Ti₂N [#136], palladium diffusion by exchange with a vacancy, on Ti's site, paired with a vacancy of Ti
functional: DFT (r2SCAN)
m_Pd, lowest-energy state: 0 Bohr magnetons
relaxation volume Ω_rel of the lowest-energy state: -1.9 Å³
closest Pd-N contact in the lowest-energy structure: 2.11 angstrom